GGA-PBEsol gives LaMo6Se6S2 (No. 148) a net spin moment of 0.0 μB/atom.
r²SCAN gives CaPbMg14Te16 (P-4m2) a compression modulus of 36 GPa.
HSE predicts that Gd3Ga5O12 garnet has a calculated lowest direct bandgap of 5.17 eV. Experiment gives it a band gap of 5.7 eV (garnet, 298 K).
r²SCAN gives Zr2O (No. 74) a volumetric mass density of 6.85 g cm⁻³, a cohesive energy of the solid of 6.66 eV atom⁻¹ and a Fermi-level density of states of 0.252 per eV per atom.
r2SCAN+rVV10 predicts that a neutral vacant S site in Ba7PoS6 (No. 148) has a total magnetic moment change ΔM upon vacancy formation of 1 μ_B.
r2SCAN+rVV10 predicts that LiDyTe2 (No. 166) (remark: 4f moments left out) has a net spin moment of 0.0 μB/atom.
r²SCAN gives ZrWC2 (R-3m) a shear modulus of 213 GPa and a modulus of elasticity in tension of 519 GPa.
r²SCAN gives the (10-1) surface of AgVMoTeO8 (P-1) (on: cation) a H2O adsorption energy (ΔE_ads) at a cationic metal or metalloid center of -0.70 eV, a NH3 adsorption energy (ΔE_ads) at a cationic metal or metalloid center of -1.02 eV and an E_ads(H2O) − E_ads(NH3) on a metal or metalloid ion of 0.32 eV.